Computed values

We ran rVV10 on C5H4N2Se2 in #11 and found that its E_form is 0.08 eV per atom.
When samarium sulfide (SmS2) in #57 is calculated with PET-OMat-S (machine-learned potential) (remark: doubtful: it includes the strain energy of another functional's geometry), the E_form is -1.68 eV per atom.
When C6H6Se4 in #4 is calculated with rVV10, the E_form is 0.19 eV per atom.
We ran DFT (PBEsol) on La4RhAg2In intermetallic in #166 and found that its E_form is -0.43 eV per atom.
When Ni6CuAgIn4 intermetallic in #139 is calculated with hybrid DFT (HSE06), the E_form is -0.05 eV per atom.
When titanium cadmium bismuth arsenide (Ti15Cd6Bi2As) in #69 is calculated with OFR2 (remark: doubtful: it includes the strain energy of another functional's geometry), the E_form is -0.13 eV per atom.
We ran SCAN on TaRe2Ga intermetallic in #123 and found that its E_form is -0.11 eV per atom.
We ran DFT (PBEsol) on Ag2P2O7 in #12 and found that its E_form is -1.48 eV per atom.
We ran WC on silver indium gallium oxide (Ag2InGaO4) in #149 and found that its E_form is -1.16 eV per atom.
When ZnAg2C2O6 in #147 is calculated with rev-vdW-DF2, the E_form is -1.07 eV per atom.
When Ag2TcFCl5 in #107 is calculated with WC (remark: doubtful: it includes the strain energy of another functional's geometry), the E_form is -0.72 eV per atom.
When PbTiO3 in R-3c is calculated with RPA@r2SCAN, the E_form is -2.48 eV per atom. As measured, PbTiO3 (distorted CaTiO3 type, P4mm) has a formation enthalpy of -286.5 kcal/mol (298 K).
When HgPt5Pd2 intermetallic in #139 is calculated with LDA+SOC, the E_form is -0.02 eV per atom.
When ErFeC2 in Amm2 is calculated with SevenNet-0 (machine-learned potential), the E_form is -0.38 eV per atom.
When In4Ga3P5Bi2 in #160 is calculated with DFT (r2SCAN), the E_form is -0.04 eV per atom.
We ran RPA@r2SCAN on MgAl2GeO6 in #148 and found that its E_form is -2.84 eV per atom.
When Nb2Pt3 in Immm is calculated with DFT (r2SCAN), the E_form is -0.73 eV per atom.
When Hf2MnCdC in P4/mmm is calculated with hybrid DFT (HSE06) (remark: doubtful: it includes the strain energy of another functional's geometry), the E_form is 0.03 eV per atom.
When C4H9Sb7 in P21/m is calculated with MS0 (remark: doubtful: it includes the strain energy of another functional's geometry), the E_form is 0.26 eV per atom.
We ran hybrid DFT (HSE06) on Ni9ZnSn2 in P4/mmm (remark: doubtful) and found that its E_form is -0.19 eV per atom.
We ran MACE-MPA-0 (machine-learned potential) on platinum nickel silicide (PtNi2Si6) in #139 and found that its E_form is -0.35 eV per atom.
We ran DFT (r2SCAN) on barium gallium tin oxide (BaGa2SnO6) in #123 and found that its E_form is -1.80 eV per atom.
We ran DFT (PBEsol) on hafnium zirconium carbide (HfZrC2) in #123 and found that its E_form is -0.98 eV per atom.
When CdHg2SSe2 in Imm2 is calculated with DFT (LDA) (remark: doubtful: it includes the strain energy of another functional's geometry), the E_form is -0.34 eV per atom.